* CuLuBaSe2S (Cmcm, orthorhombic): r²SCAN + SOC r2SCAN gap with SOC 1.18 eV
* GaGeAsS (P3m1): r²SCAN + SOC r2SCAN gap with SOC 1.15 eV
* C7H20ClO2PSi2 (P-1, triclinic): r²SCAN + SOC r2SCAN gap with SOC 6.26 eV
* SnScAgS3 (Pnma, orthorhombic): r²SCAN + SOC r2SCAN gap with SOC 1.55 eV
* TaTlOCl4 (C2, monoclinic): r²SCAN + SOC r2SCAN gap with SOC 2.39 eV
* Rb2WSe4 (Pnma): r²SCAN + SOC r2SCAN gap with SOC 1.53 eV
* Cs2Li2P2S6 (C2/m): r²SCAN + SOC r2SCAN gap with SOC 2.99 eV
* CrMgO4 (C2/m, monoclinic): r²SCAN + SOC r2SCAN gap with SOC 2.64 eV
* C10H8CdN2O2S2 (P21/c): r²SCAN + SOC r2SCAN gap with SOC 2.37 eV
* C10H13NOS (P-1, triclinic): r²SCAN + SOC r2SCAN gap with SOC 3.24 eV
* BiSe2 (P1, triclinic): r²SCAN + SOC r2SCAN gap with SOC 0.50 eV
* Ag3Ge5P6 (I-43m, cubic): r²SCAN + SOC r2SCAN gap with SOC 0.68 eV; vs experiment: band gap = 0.76 eV (single crystal, p-type)